According to r2SCAN+rVV10, a coherently strained Au film on bare MgO(100) has an epitaxial strain vs. relaxed fcc (100) of the film material (tension > 0) of 2.3 %. According to r2SCAN ΔSCF on r2SCAN+rVV10 geometries, a surface Ti atom (bonded to 5 N, and to F of the adsorbate; 0.1 Å below the adsorbate-free surface's top heavy atom; one of 2 alike) beside reacted octafluorocyclobutane (split into C4F6 (on Ti) and 2 × F (on Ti)) on TiN(100) (clean surface) (0.86 nm⁻² coverage) (remark: its lab check passed, but had no case like this; other products may be lower) has a binding energy offset of the titanium 2p3/2 photoemission peak from the substrate's own peak of 0.13 eV, an initial-state component of the Ti 2p3/2 binding energy shift with respect to the substrate line of 0.21 eV and a Ti 2p3/2 final-state shift vs. the substrate line of -0.08 eV. At the PBE0-D3(BJ)//ωB97X-D3(BJ) level, the gas-phase dissociation TiF3(NH2) → TiF2(NH2) + F (remark: not checked against measurements) shows a bond dissociation energy (BDE) at 0 K of 5.64 eV. According to scalar-relativistic Hartree-Fock, the argon–lead neutral-atom pair in isolation (lowest-energy state found, with respect to the isolated atoms) (remark: not checked against measurements; lacks spin-orbit coupling, which matters here) has an interatomic potential at 1 Å of 186.0 eV, an interatomic potential at 1.1 Å of 126.8 eV, an interatomic potential at 1.2 Å of 87.86 eV, an interatomic potential at 1.3 Å of 61.39 eV, an interatomic potential at 1.4 Å of 43.05 eV and an interatomic potential at 1.5 Å of 30.24 eV. According to ωB97M-V/C-PCM//B3LYP-D4, the aqueous cleavage of the Si-O bond of Si(OSi(OH)3)(OH)2-OSi(OH)3 (a cluster model of SiO2) by H3PO4 (3 additional explicit H₂O, etchant at 1 mol L⁻¹, alternative pathway (associative) rather than the lowest found) (remark: this method missed its lab check) has a ΔG‡(25 °C, largest rise from reactants or any earlier minimum) of 69.2 kJ mol⁻¹. At the r2SCAN ΔSCF level, an In atom (neighbours O at 1.98, 2.26, 2.35, 2.39 and 2.51 Å; H at 1.79 Å; nearest metal Ga at 3.10 Å; 1.79 Å from the defect) at an O vacancy holding two H (charge +2; as one H on metal and a hydroxyl; the missing O was bonded to 3 In and 1 Zn; nearest metals In at 2.0 Å, In at 2.3 Å, In at 2.4 Å, Zn at 2.4 Å and Zn at 3.0 Å) in amorphous InGaZnO4 (remark: not checked against measurements; a learned potential made the glass; without the cell's charged background, about 0.2 eV higher per unit of positive charge) shows an In 3d chemical shift in binding energy, referenced to the average of all In sites in the defect-free film of 0.46 eV. At the ωB97X-D3(BJ) level, gaseous TiH⁺ (triplet, cation of: titanium monohydride) shows a Ti–H separation of 1.697 Å. According to LC-ωPBE-D3(BJ)/SMD//B3LYP-D4, the aqueous cleavage of the Si-O bond of Si(OSiH3)2(OH)-OSiH3 (a cluster model of SiO2) by HF with HCl (3 further explicit waters, etchant at 1 mol/L, its parts already together, associative path) (remark: this method missed its lab check) has a ΔG(separated reactants → product complex) at 25 °C of 14.6 kJ mol⁻¹.